1. gaseous WOBr4⁺, doublet, rearranged, cation of: tetrabromooxotungsten: ωB97X-D3(BJ) lowest Hirshfeld spin population on one Br atom 0.00, highest Hirshfeld spin population on one Br atom 0.49